Simulation summary

- YRuIrSi2 [I-4m2]: r²SCAN ε_1 at 633 nm 5.2, optical dielectric constant (imaginary part, 633 nm) 15
- FePd5Ag2 [I4/mmm]: r2SCAN + spin-orbit coupling anisotropy constant K -0.99 MJ/m³, MAE -0.76 meV per magnetic atom
- CaSn2S5 [Pmmn]: r2SCAN+rVV10 V/N 26.8 Å³/atom
- C7H4FeN2O6 [Pna21]: r2SCAN+rVV10 enthalpy of formation -0.63 eV/atom
- Li2U3V2O15 [I41/amd]: r²SCAN ab-plane hole mass 12 m₀
- Sr2LaNbO6 [C2/m]: r²SCAN energy separation between the two highest valence bands 0.05 eV
- Sc2CoZn [Cmcm]: r²SCAN (ρλ)_max (worst transport axis) 19.4 ×10⁻¹⁶ Ω m², current spin polarization 72 %
- Ba2Ni2Sb2N [C2/m]: r²SCAN theoretical band-gap energy 0.00 eV